DFT results

F-terminated m-HfO₂(1̄11) (18.3 F nm⁻²), surface F atom (bonded to Hf; 0.4 Å below the adsorbate-free surface's top heavy atom; one of 2 alike) beside intact adsorbed benzotriazole, coverage 0.76 per nm² / r²SCAN ΔSCF on r²SCAN+rVV10 geometries (remark: its lab check passed, but had no case like this; the surface is metastable, as it has a lower form; a bond of the surface opens) / EB(F 1s) (adsorbate-free surface E_vac = 0, calibrated to one experimental line): 691.09 eV